Computed values

When cubic CdRuPdIn [F-43m] (lattice fixed to that of MgRuPdIn) is calculated with WC, the theoretical band gap Eg is 0.0 eV.